tetragonal ordered Hf0.5Ti0.5O2 in I41/amd | r2SCAN | ρ_calc 6.662 g/cm^3 | average distance from each atom to its closest neighbor 1.848 Å | a 6.735 Å | cell parameter along the c axis 6.382 Å | average distance d_avg from Ti to the 4 nearest atoms 1.801 Å; vs experimental value: Hf0.5Ti0.5O2 (Pbcn): density = 7.21 g/cm³
monoclinic Rb2Li2ThO4 in C2/m | HSE06 | a 12.78 Å | unit-cell edge length b 3.620 Å | cell parameter along the c axis 6.827 Å | ρ_calc 5.462 g/cm^3 | average distance from each atom to its closest neighbor 2.206 Å | conventional unit-cell parameter β 112.3 °
Cu2HgSiSTe2Se in Cm | HISS | calculated minimum direct band gap 1.343 eV
B4AsN3 in P-43m | PBEsol+D3(BJ) | mixing energy relative to BN and BAs in the F-43m structure 669.7 meV per atom
monoclinic AlSbSe3 in C2/m | HSE06+D3(BJ) | m_e* 0.85 m_0
Ga4P3As in P3m1, -1% biaxial strain in the (11-20) plane | GFN1-xTB (tight binding) | mean atomic volume 22.6 Å3/atom
orthorhombic ordered Ge0.4Si0.6 in Imm2 | LDA | mean atomic volume 20.4 Å3/atom
orthorhombic TaRh2 in Cmmm, (001) biaxial strain, ε = -0.8% | HSE06 | mean atomic volume 14.6 Å3/atom